Within MACE-MPA-0 (machine-learned potential), V2CrFe in Fm-3m (on the lattice of V2MoFe) is found to have a K_0 of 137 GPa.

MgHf2N in C2/m was studied in PET-OMat-S (machine-learned potential), where its K_0 equals 108 GPa.

Within MACE-MPA-0 (machine-learned potential), Co4PtPd3 in R3m is found to have a K_0 of 188 GPa.

ilmenite-type MgSnO₃ was studied in DFT-PBEsol, where its K_0 equals 152 GPa.

Within PET-OMAD-S (machine-learned potential), ZnGa₄As₄S in R3m is found to have a K_0 of 65 GPa.

Within MACE-MPA-0+D3(BJ) (machine-learned potential), HgGe₂O₅ in P-1 is found to have a K_0 of 112 GPa.

Sr₃Ag₂Zn₂Sb₄ in P-3m1 was studied in PET-OMAD-S (machine-learned potential), where its K_0 equals 46 GPa.

Within PET-OMat-S (machine-learned potential), In4AsSb3 in Pc is found to have a K_0 of 38 GPa.

CuPtNi₂Al₂ in Amm2 was studied in EAM (force field), where its K_0 equals 114 GPa.

ZrSe in P-62m was studied in DFT-r2SCAN, where its K_0 equals 104 GPa.

Cd4Zn2S3Te3 in P3m1 was studied in SOGGA, where its K_0 equals 54 GPa.

PuGe3 in Pm-3m was studied in DFT-r2SCAN (remark: not the ground state; doubtful), where its K_0 equals 81 GPa.